| Formula | Space group | Theory | Theoretical band gap [eV] |
|---|---|---|---|
| CoF3 (cobaltic fluoride) | #71 | r2SCAN+U | 2.19 |
| half-Heusler FeZrTe | - | PBE | 1.16 |
| Bi2MgI2 | #166 | HSE06 | 0.95 |
| CaCo | #194 | r2SCAN | 0.00 |
| RhBe5 | #216 | r2SCAN | 0.00 |
| chalcopyrite-type LiPN2 | - | HSEsol | 5.02 |
| Mg2BeP2 | #14 | HSEsol | 1.62 |
| PdICl | #7 | DD-r2SCANH with spin-orbit coupling | 1.27 |